First-principles data

r²SCAN predicts that Sc2HfGa6 (P6/mmm) has a states at the Fermi level per eV per atom of its element (Sc 3d) of 0.51, a states at the Fermi level per eV per atom of its element (Hf 5d) of 0.50, a states at the Fermi level per eV per atom of its element (Ga 4s) of 0.031 and a states at the Fermi level per eV per atom of its element (Ga 4p) of 0.13.